First-principles data

According to MACE-MPA-0+D3(BJ) (machine-learned potential), ordered In₀.₆₂₅Ga₀.₃₇₅S (#156) has a G_Hill of 17.80 GPa, a Young's modulus E in the Hill approximation of 43.50 GPa, a C11 of 74.62 GPa, a C12 of 25.15 GPa, a C13 of 0.82 GPa and a C33 of 46.45 GPa.

At the r²SCAN level, a sheet of WNbS2Te2 (remark: doubtful) shows an electron work function of 4.8 eV.

According to GGA-PBE, Au2Bi (Fd-3m) (at 0.5 GPa) has a lowest Γ-point phonon frequency excluding acoustic modes (imaginary reported as negative) of 15.69 cm⁻¹.

According to GGA-PBE, Ga₅Mn₂Dy₄ (#10) has a formation energy of -0.3 eV atom⁻¹.